DFT results

ωB97M-V//ωB97X-D3(BJ) gives gaseous Ru(PF3)3 (name: tris(trifluorophosphine)ruthenium) (remark: a ground state's spin is unsure) a Ru 4d AO contribution to the ionized MO (vertical ionization) of 65 %, a P 3p AO contribution to the ionized MO (vertical ionization) of 14 %, a P 3s AO contribution to the ionized MO (vertical ionization) of 9 %, a F 2p AO contribution to the ionized MO (vertical ionization) of 6 %, a weight of the vertical-ionisation hole orbital outside the span of the occupied free-atom shells of 4 % and an RMS radius of the vertically ionized orbital of 1.6 angstrom.

ωB97M-V//ωB97X-D3(BJ) predicts that gaseous Ru(chd)(CO)2 (name: dicarbonyl(1,3-cyclohexadiene)ruthenium) has a Ru 4d AO contribution to the ionized MO (vertical ionization) of 61 %, a C 2p AO contribution to the ionized MO (vertical ionization) of 25 %, an O 2p AO contribution to the ionized MO (vertical ionization) of 7 % and an RMS radius of the vertically ionized orbital of 1.7 angstrom.

ωB97M-V//ωB97X-D3(BJ) gives gaseous Ru(iPrCp) (name: (isopropylcyclopentadienyl)ruthenium) a Ru 4d AO contribution to the ionized MO (vertical ionization) of 59 %, a C 2p AO contribution to the ionized MO (vertical ionization) of 35 %, a weight of the vertical-ionisation hole orbital outside the span of the occupied free-atom shells of 6 % and an RMS radius of the vertically ionized orbital of 1.7 angstrom.

ωB97M-V//ωB97X-D3(BJ) predicts that gaseous Ru(CO)3(NH3) (name: amminetricarbonylruthenium) has a Ru 4d AO contribution to the ionized MO (vertical ionization) of 77 %, a Ru 5s AO contribution to the ionized MO (vertical ionization) of 10 %, a C 2p AO contribution to the ionized MO (vertical ionization) of 6 %, an O 2p AO contribution to the ionized MO (vertical ionization) of 5 % and an RMS radius of the vertically ionized orbital of 1.4 angstrom.

ωB97M-V//ωB97X-D3(BJ) predicts that gaseous RuCl (name: ruthenium monochloride) has a Ru 4d AO contribution to the ionized MO (vertical ionization) of 90 %, a Cl 3p AO contribution to the ionized MO (vertical ionization) of 9 % and an RMS radius of the vertically ionized orbital of 1.2 angstrom.

ωB97M-V//ωB97X-D3(BJ) predicts that gaseous Ru(CO)5 (name: pentacarbonylruthenium) has a Ru 4d AO contribution to the ionized MO (vertical ionization) of 50 %, a C 2p AO contribution to the ionized MO (vertical ionization) of 21 %, an O 2p AO contribution to the ionized MO (vertical ionization) of 16 %, a C 2s AO contribution to the ionized MO (vertical ionization) of 9 % and an RMS radius of the vertically ionized orbital of 1.8 angstrom.

ωB97M-V//ωB97X-D3(BJ) gives gaseous Ru(OMe) (name: methoxoruthenium) a Ru 4d AO contribution to the ionized MO (vertical ionization) of 88 %, a Ru 5s AO contribution to the ionized MO (vertical ionization) of 6 % and an RMS radius of the vertically ionized orbital of 1.2 angstrom.

ωB97M-V//ωB97X-D3(BJ) gives gaseous RuO2(OH) (name: hydroxodioxoruthenium) a Ru 4d AO contribution to the ionized MO (vertical ionization) of 64 %, an O 2p AO contribution to the ionized MO (vertical ionization) of 24 %, a Ru 5s AO contribution to the ionized MO (vertical ionization) of 9 % and an RMS radius of the vertically ionized orbital of 1.3 angstrom.

ωB97M-V//ωB97X-D3(BJ) predicts that gaseous RuMe4 (name: tetramethylruthenium) has a Ru 4d AO contribution to the ionized MO (vertical ionization) of 88 %, a H 1s AO contribution to the ionized MO (vertical ionization) of 10 % and an RMS radius of the vertically ionized orbital of 1.3 angstrom.

ωB97M-V//ωB97X-D3(BJ) gives gaseous Ru(chd)(CO) (name: carbonyl(1,3-cyclohexadiene)ruthenium) a Ru 4d AO contribution to the ionized MO (vertical ionization) of 91 %, a C 2p AO contribution to the ionized MO (vertical ionization) of 4 % and an RMS radius of the vertically ionized orbital of 1.2 angstrom.

ωB97M-V//ωB97X-D3(BJ) predicts that gaseous Ru(dmae)2 (name: bis(2-dimethylaminoethoxo)ruthenium) (remark: a ground state's spin is unsure) has a Ru 4d AO contribution to the ionized MO (vertical ionization) of 89 %, a Ru 5s AO contribution to the ionized MO (vertical ionization) of 4 % and an RMS radius of the vertically ionized orbital of 1.2 angstrom.

ωB97M-V//ωB97X-D3(BJ) predicts that gaseous RuMe(CO)2 (name: dicarbonyl(methyl)ruthenium) has a Ru 4d AO contribution to the ionized MO (vertical ionization) of 83 %, an O 2p AO contribution to the ionized MO (vertical ionization) of 7 %, a C 2p AO contribution to the ionized MO (vertical ionization) of 7 % and an RMS radius of the vertically ionized orbital of 1.4 angstrom.

ωB97M-V//ωB97X-D3(BJ) predicts that gaseous Ru(C6H6)(cod) (name: (benzene)(1,5-cyclooctadiene)ruthenium) has a Ru 4d AO contribution to the ionized MO (vertical ionization) of 85 %, a C 2p AO contribution to the ionized MO (vertical ionization) of 8 %, a H 1s AO contribution to the ionized MO (vertical ionization) of 4 % and an RMS radius of the vertically ionized orbital of 1.4 angstrom.

ωB97M-V//ωB97X-D3(BJ) gives gaseous RuH(PF3)4 (name: hydridotetrakis(trifluorophosphine)ruthenium) a Ru 4d AO contribution to the ionized MO (vertical ionization) of 39 %, a P 3p AO contribution to the ionized MO (vertical ionization) of 24 %, a P 3s AO contribution to the ionized MO (vertical ionization) of 14 %, a F 2p AO contribution to the ionized MO (vertical ionization) of 9 %, a weight of the vertical-ionisation hole orbital outside the span of the occupied free-atom shells of 9 % and an RMS radius of the vertically ionized orbital of 1.8 angstrom.

ωB97M-V//ωB97X-D3(BJ) gives gaseous Ru(C4H6)(CO) (name: (butadiene)(carbonyl)ruthenium) a Ru 4d AO contribution to the ionized MO (vertical ionization) of 92 % and an RMS radius of the vertically ionized orbital of 1.2 angstrom.

ωB97M-V//ωB97X-D3(BJ) predicts that gaseous RuCl2 (name: ruthenium dichloride) has a Ru 4d AO contribution to the ionized MO (vertical ionization) of 100 % and an RMS radius of the vertically ionized orbital of 1.0 angstrom.

ωB97M-V//ωB97X-D3(BJ) gives gaseous Ru(dmpd) (name: (2,4-dimethylpentadienyl)ruthenium) a Ru 4d AO contribution to the ionized MO (vertical ionization) of 59 %, a C 2p AO contribution to the ionized MO (vertical ionization) of 30 %, a weight of the vertical-ionisation hole orbital outside the span of the occupied free-atom shells of 5 % and an RMS radius of the vertically ionized orbital of 1.7 angstrom.

ωB97M-V//ωB97X-D3(BJ) gives gaseous Ru(CO)4 (name: tetracarbonylruthenium) a Ru 4d AO contribution to the ionized MO (vertical ionization) of 78 %, a Ru 5s AO contribution to the ionized MO (vertical ionization) of 8 %, a C 2p AO contribution to the ionized MO (vertical ionization) of 6 %, an O 2p AO contribution to the ionized MO (vertical ionization) of 6 % and an RMS radius of the vertically ionized orbital of 1.4 angstrom.

ωB97M-V//ωB97X-D3(BJ) gives gaseous RuCp (name: (cyclopentadienyl)ruthenium) a Ru 4d AO contribution to the ionized MO (vertical ionization) of 59 %, a C 2p AO contribution to the ionized MO (vertical ionization) of 36 %, a weight of the vertical-ionisation hole orbital outside the span of the occupied free-atom shells of 5 % and an RMS radius of the vertically ionized orbital of 1.7 angstrom.